Simulation summary

Within r2SCAN+rVV10, MoTe2 (P-6m2) is found to have a unit-cell parameter a of 3.537 Å, a length of lattice vector c of 7.830 Å, a density of 6.873 g/cc, a mean nearest-neighbour (NN) spacing of 2.720 Å and a mean interlayer distance of 7.830 Å. In experiments on MoTe2 (hexagonal, P63/mmc), the density is 7.78 g/cm³ (powder, theoretical density from lattice constants).
Within r2SCAN meta-GGA, TaNbN2 (Imm2) is found to have a unit-cell parameter a of 2.903 Å, a lattice parameter b of 2.907 Å and a length of lattice vector c of 10.28 Å.
La<sub>2</sub>Pd<sub>3</sub>AuSb<sub>4</sub> (C222, orthorhombic) was studied in r2SCAN meta-GGA (remark: doubtful: the k-mesh, or the interpolation on it, may be too coarse), where its unit-cell parameter a equals 6.677 Å and its lattice parameter b equals 6.712 Å.
Within HSE06 hybrid DFT, Se<sub>O</sub> (site 8 of 8) in ordered Mg<sub>0.25</sub>Zn<sub>0.75</sub>WO<sub>4</sub> (P2, monoclinic) (1 in 32) is found to have a unit-cell parameter a of 6.778 Å, a lattice parameter b of 5.928 Å, a length of lattice vector c of 6.921 Å, a mean dopant–nearest-neighbour distance of 2.342 Å and a ΔV<sub>atom</sub>/V<sub>atom</sub> of 5.146 %.
Within r2SCAN meta-GGA, Pd4Cu3Sn2 (C2/m) is found to have a unit-cell parameter a of 8.286 Å, a lattice parameter b of 4.064 Å and a length of lattice vector c of 8.213 Å.
Within r2SCAN meta-GGA, RuPd<sub>2</sub>NiGe<sub>2</sub> (P4<sub>2</sub>/nmc, tetragonal) is found to have a unit-cell parameter a of 3.695 Å, a length of lattice vector c of 12.68 Å, a density of 9.936 g/cc, a mean nearest-neighbour (NN) spacing of 2.421 Å and a minimum atomic pair distance r<sub>min</sub> of 2.414 Å.
P substituting for C in Ti2VCN2 (I4mm) (1 in 5) was studied in r2SCAN meta-GGA, where its unit-cell parameter a equals 3.019 Å, its length of lattice vector c equals 12.81 Å, its average distance from the impurity site to the 6 nearest atoms equals 2.283 Å and its ΔV<sub>atom</sub>/V<sub>atom</sub> equals 3.791 %.
Within r2SCAN meta-GGA, Sc<sub>4</sub>PtAu<sub>2</sub>Zn (R-3m, rhombohedral) is found to have a unit-cell parameter a of 4.728 Å and a length of lattice vector c of 23.29 Å.
Within r2SCAN meta-GGA, As<sub>S</sub> (site 2 of 2) in Cu<sub>2</sub>HgSnS<sub>3</sub>Te (Cm, monoclinic) (1 in 12) is found to have a unit-cell parameter a of 8.130 Å, a lattice parameter b of 8.136 Å, a length of lattice vector c of 6.951 Å, an average distance from the impurity site to the 4 nearest atoms of 2.465 Å and a ΔV<sub>atom</sub>/V<sub>atom</sub> of 0.614 %.
Te substituting for Br in CsTlBr2 (R-3m) (1 in 14) was studied in r2SCAN meta-GGA, where its unit-cell parameter a equals 4.947 Å, its length of lattice vector c equals 24.28 Å, its average distance from the impurity site to the 6 nearest atoms equals 3.561 Å and its ΔV<sub>atom</sub>/V<sub>atom</sub> equals 0.439 %.
WMoS3Se (Imm2) was studied in r2SCAN+D3(BJ), where its unit-cell parameter a equals 3.201 Å, its lattice parameter b equals 25.19 Å and its length of lattice vector c equals 5.537 Å.
Within HSE06 hybrid DFT, Cd<sub>2</sub>ZnS<sub>2</sub>Se (Cm, monoclinic) is found to have a unit-cell parameter a of 21.43 Å, a lattice parameter b of 4.095 Å and a length of lattice vector c of 7.142 Å.
Within r2SCAN meta-GGA, I<sub>Br</sub> (next to 1 Li) in LiSnBr<sub>3</sub> (P-1, triclinic) (1 in 18) is found to have a unit-cell parameter a of 4.370 Å, a lattice parameter b of 7.276 Å, a length of lattice vector c of 10.28 Å, a mean dopant–nearest-neighbour distance of 2.771 Å and a ΔV<sub>atom</sub>/V<sub>atom</sub> of 1.582 %.
Ni<sub>Ge</sub> in hexagonal GST-147 (1 in 4) was studied in r2SCAN+rVV10, where its unit-cell parameter a equals 4.255 Å, its length of lattice vector c equals 24.05 Å, its average distance from the impurity site to the 6 nearest atoms equals 2.803 Å and its ΔV<sub>atom</sub>/V<sub>atom</sub> equals -1.056 %.
Within r2SCAN meta-GGA, Ba<sub>4</sub>PdAu<sub>3</sub> (Pmm2, orthorhombic) is found to have a unit-cell parameter a of 4.479 Å, a lattice parameter b of 4.858 Å, a length of lattice vector c of 12.11 Å, a density of 7.858 g/cc, a mean nearest-neighbour (NN) spacing of 3.206 Å and an average distance d<sub>avg</sub> from Ba to the 7 nearest atoms of 3.405 Å.
Bi<sub>Si</sub> in Sc<sub>2</sub>Rh<sub>5</sub>B<sub>2</sub>Si (P4/mbm, tetragonal) (1 in 4) was studied in r2SCAN meta-GGA, where its unit-cell parameter a equals 9.132 Å, its length of lattice vector c equals 3.168 Å, its average distance from the impurity site to the 8 nearest atoms equals 2.718 Å and its ΔV<sub>atom</sub>/V<sub>atom</sub> equals 2.610 %.
Within r2SCAN+D3(BJ), 1T-HfTe2 (P-3m1) is found to have a unit-cell parameter a of 3.967 Å, a length of lattice vector c of 6.758 Å, a density of 7.820 g/cc, a mean nearest-neighbour (NN) spacing of 2.878 Å and an average distance d<sub>avg</sub> from Hf to the 6 nearest atoms of 2.878 Å. Measurements on it find a = 3.951, c = 6.659 Å (CdI2 type).
FrRb<sub>2</sub>Ag<sub>3</sub>As<sub>2</sub> (R-3m, rhombohedral) was studied in r2SCAN meta-GGA, where its unit-cell parameter a equals 6.269 Å and its length of lattice vector c equals 22.07 Å.
In<sub>6</sub>Al<sub>2</sub>N<sub>5</sub>P<sub>3</sub> (Cm, monoclinic) was studied in r2SCAN meta-GGA, where its unit-cell parameter a equals 13.66 Å, its lattice parameter b equals 3.705 Å and its length of lattice vector c equals 12.77 Å.
Within r2SCAN meta-GGA, S substituting for Se (site 2 of 2) in NaCrSe2 (R3m) (1 in 14) is found to have a unit-cell parameter a of 3.731 Å, a length of lattice vector c of 20.68 Å, an average distance from the impurity site to the 3 nearest atoms of 2.463 Å and a ΔV<sub>atom</sub>/V<sub>atom</sub> of -0.980 %.
Y<sub>3</sub>Fe<sub>2</sub>Ge<sub>7</sub> (P2/m, monoclinic) was studied in r2SCAN meta-GGA, where its unit-cell parameter a equals 4.182 Å, its lattice parameter b equals 4.211 Å and its length of lattice vector c equals 12.64 Å.
CaPd2In7 (I4/mmm) was studied in r2SCAN meta-GGA, where its unit-cell parameter a equals 4.635 Å and its length of lattice vector c equals 21.58 Å.
Hg<sub>Cu</sub> in Na<sub>4</sub>AgCuP<sub>2</sub> (C2/m, monoclinic) (1 in 4) was studied in r2SCAN meta-GGA, where its unit-cell parameter a equals 7.015 Å, its lattice parameter b equals 8.639 Å, its length of lattice vector c equals 5.472 Å, its average distance from the impurity site to the 2 nearest atoms equals 2.440 Å and its ΔV<sub>atom</sub>/V<sub>atom</sub> equals 1.964 %.
Cd<sub>Al</sub> (site 2 of 3) in ScGa<sub>3</sub>Al<sub>3</sub>N<sub>7</sub> (Cm, monoclinic) (1 in 9) was studied in r2SCAN meta-GGA, where its unit-cell parameter a equals 10.59 Å, its lattice parameter b equals 3.206 Å, its length of lattice vector c equals 9.610 Å, its average distance from the impurity site to the 4 nearest atoms equals 2.195 Å and its ΔV<sub>atom</sub>/V<sub>atom</sub> equals 2.174 %.
Within r2SCAN meta-GGA, Cl<sub>C</sub> in rhombohedral nickel carbide (1 in 8) is found to have a unit-cell parameter a of 4.639 Å, a length of lattice vector c of 12.81 Å, an average distance from the impurity site to the 6 nearest atoms of 2.115 Å and a ΔV<sub>atom</sub>/V<sub>atom</sub> of 3.850 %.
HfSn<sub>3</sub>O<sub>8</sub> (Cm, monoclinic) was studied in r2SCAN meta-GGA, where its unit-cell parameter a equals 15.16 Å, its lattice parameter b equals 3.197 Å and its length of lattice vector c equals 10.65 Å.
Within r2SCAN meta-GGA, Ge<sub>Al</sub> (site 2 of 2) in Ga<sub>2</sub>Al<sub>2</sub>BAs<sub>5</sub> (R3m, rhombohedral) (1 in 8) is found to have a unit-cell parameter a of 3.910 Å, a length of lattice vector c of 47.97 Å, an average distance from the impurity site to the 4 nearest atoms of 2.470 Å and a ΔV<sub>atom</sub>/V<sub>atom</sub> of 0.529 %.
LaInO (P4/nmm, tetragonal) was studied in r2SCAN meta-GGA, where its unit-cell parameter a equals 4.093 Å, its length of lattice vector c equals 8.574 Å, its density equals 6.238 g/cc, its mean nearest-neighbour (NN) spacing equals 2.636 Å and its minimum atomic pair distance r<sub>min</sub> equals 2.371 Å.
Within r2SCAN meta-GGA, Sc<sub>2</sub>CrH<sub>6</sub> (Fm-3m, cubic) is found to have a unit-cell parameter a of 6.539 Å.
ScVP<sub>2</sub>O<sub>8</sub> (C2/m, monoclinic) was studied in r2SCAN meta-GGA, where its unit-cell parameter a equals 7.892 Å, its lattice parameter b equals 5.273 Å, its length of lattice vector c equals 6.480 Å, its density equals 3.521 g/cc, its mean nearest-neighbour (NN) spacing equals 1.607 Å and its average distance d<sub>avg</sub> from P to the 4 nearest atoms equals 1.537 Å.
Pt substituting for Ru in Ba2LaRuO6 (R-3) (1 in 4) was studied in r2SCAN meta-GGA (remark: not the ground state), where its unit-cell parameter a equals 6.084 Å, its length of lattice vector c equals 14.70 Å, its average distance from the impurity site to the 6 nearest atoms equals 1.989 Å and its ΔV<sub>atom</sub>/V<sub>atom</sub> equals 0.122 %.
Within r2SCAN meta-GGA, RuAgO<sub>4</sub> (I4<sub>1</sub>/a, tetragonal) is found to have a unit-cell parameter a of 5.125 Å, a length of lattice vector c of 11.68 Å, a density of 5.907 g/cc and a mean nearest-neighbour (NN) spacing of 1.857 Å.